| formula | space group | system | functional | result |
|---|---|---|---|---|
| Sc4ZrN4 | I4/m | In substituting for Sc, 1 in 16 | DFT (r2SCAN) | density of states within about 0.4 eV of the Fermi level 0.345 states/eV per atom |
| NiAs-type ScTe | - | Cd_Sc center, on 1 of 24 sublattice sites | hybrid DFT (HSE06) | density of states within about 0.4 eV of the Fermi level 0.483 states/eV per atom |
| monoclinic Y5HfN6 | C2/m | (010) facet, 15.2-Å-thick slab | DFT (r2SCAN) | surface energy 2.2 J/m2 |
| monoclinic CuIrS2 | P2_1/m | (110) facet, 12.2-Å-thick slab | vdW-DF2 | ionization energy 5.6 eV |